Simulation summary

When Cr2IrPt (space group Pmm2) is calculated with r2SCAN + spin-orbit coupling, the anisotropy constant K is 9.59 MJ/m³ and the magnetocrystalline anisotropy energy is 1.7 meV per magnetic atom.

When Zr5Te (space group C2/m) is calculated with r²SCAN, the interband imaginary permittivity ε″ at 3 eV is 14 and the interband imaginary permittivity ε″ at 5 eV is 8.9.

When MnIBr$_{2}$ (space group Cm) is calculated with r2SCAN+U+rVV10, the calculated E$_{gap}$ is 0.00 eV.

We ran r2SCAN+U on Mn$_{4}$Nb$_{2}$O$_{9}$ (space group Cc) and found that its calculated E$_{gap}$ is 2.50 eV.

We ran r²SCAN on HfVCo$_{4}$ (space group F-43m) and found that its ε′(633 nm) is -5.6 and its absorptive part ε$_{2}$ of the complex permittivity for 633 nm light is 26.

When Zn$_{3}$Cr$_{4}$(PO$_{4}$)$_{6}$ (space group P-1) is calculated with r2SCAN+U, the average volume per atom is 10.8 Å³ per atom.

When FeIr$_{3}$Al$_{4}$ (space group P4/mmm) is calculated with r²SCAN, the C$_{abs}$/V of a small sphere in water (400–700 nm) is 16 μm²/μm³ and the C$_{abs}$/V of a small sphere in water (700–1350 nm) is 7.8 μm²/μm³.

When Sc$_{3}$Ag$_{2}$In (space group P4/mmm) is calculated with r²SCAN, the CIE 1976 lightness is 74, the colour parameter a* is 2, the b* value is 6 and the C*$_{ab}$ is 6.

When half-Heusler HfCoBi is calculated with r²SCAN, the C11 is 265 GPa, the C12 is 71.7 GPa and the C44 is 61.0 GPa.

We ran r2SCAN+rVV10 on C$_{13}$H$_{9}$NO$_{5}$ (space group P-1) and found that its N 2p electron count per atom (filled states) is 3.4 and its mean energy of the filled nitrogen 2p states measured from the valence band edge is -6.10 eV.

We ran r²SCAN on Nb$_{3}$B$_{3}$C (space group Cmcm) and found that its interband imaginary permittivity ε″ at 3 eV is 15 and its interband imaginary permittivity ε″ at 5 eV is 11.

We ran r²SCAN on Sc$_{3}$Pd$_{3}$Al$_{2}$ (space group P6$_{3}$/mcm) and found that its C$_{abs}$/V of a small sphere in water (400–700 nm) is 21 μm²/μm³ and its C$_{abs}$/V of a small sphere in water (700–1350 nm) is 5.9 μm²/μm³.